DFT results

At the PBE+D3(BJ) level, an isolated sheet of SnVS4 [C2/m] (layer count 2) shows a net magnetization of 0.12 μB per atom.
At the PBEsol level, Co2SrAs2(101) surface [I4/mmm] (3.7 Å thin film) shows a net magnetization of 0.38 μB per atom.
According to PBE+U, a (110) thin film of HgNa2O2 (ca. 7 Å thick, outermost mercury exchanged for copper) has a net magnetization of 0.13 μB per atom.
According to LDA, NiAs-type chromium antimonide(10-10) surface [P6_3/mmc] (10.1 Å thin film) has a net magnetization of 1.28 μB per atom.
At the rSCAN level, brunogeierite (GeFe2O4) shows a net magnetization of 1.14 μB per atom.
At the PBE+U level, a sheet of MnPtSeS3 shows a net magnetization of 0.50 μB per atom.
At the PBEsol level, a (0001) thin film of cobalt (Co) (ca. 14 Å thick, outermost cobalt exchanged for iron) shows a net magnetization of 1.86 μB per atom.
At the PBEsol level, NiCoB [Ima2] shows a net magnetization of 0.12 μB per atom.
According to PBEsol, a (110) film of FeRh (about 10 Å thick, with Zr for the outermost Fe) has a net magnetization of 1.15 μB per atom.
At the r2SCAN level, D03-ordered triiron aluminide(110) surface (8.1 Å thin film) shows a net magnetization of 1.95 μB per atom.
According to WC, the (10-10) surface of MnNiTe2 [P-3m1] (14.1 Å film) has a net magnetization of 0.85 μB per atom.
At the PBE level, L12 GaNi3(111) surface (8.1 Å thin film) shows a net magnetization of 0.21 μB per atom.
At the PBEsol level, CaCo2As2 [I4/mmm] shows a net magnetization of 0.24 μB per atom.
According to revPBE, B2 MnNi has a net magnetization of 2.20 μB per atom.
At the PBEsol level, L10 NiFe(110) surface [P4/mmm] (5.2 Å thin film) shows a net magnetization of 1.77 μB per atom.
According to PBE, MnNaP(100) surface [P4/nmm] (5.6 Å thin film) has a net magnetization of 0.79 μB per atom.
At the WC level, the (001) facet of diiron silicide (Fe2Si) [I4/mmm] (4.4 Å thin film) shows a net magnetization of 1.33 μB per atom.
According to RPBE, the (10-10) surface of CrFe2 [P-3m1] (13.7 Å film) (remark: doubtful) has a net magnetization of 1.28 μB per atom.
At the WC level, Pt3Co2Fe(010) surface [C2/m] (7.6 Å thin film) shows a net magnetization of 1.37 μB per atom.
According to PBE, NiPtFe(11-20) surface [P3m1] (6.7 Å thin film) has a net magnetization of 1.34 μB per atom.
According to LDA, tetragonal diiron boride(101) surface [I4/mcm] (4.8 Å thin film) has a net magnetization of 1.44 μB per atom.
At the BLYP level, rock-salt chromium monotelluride(001) surface (17.2 Å thin film) shows a net magnetization of 2.00 μB per atom.
At the PBE level, Ni2CoMn(110) surface [Pmmm] (6.2 Å thin film) (remark: doubtful) shows a net magnetization of 1.67 μB per atom.
At the PBEsol level, the (100) surface of CrFe4 [C2/m] (5.7 Å film) shows a net magnetization of 1.79 μB per atom.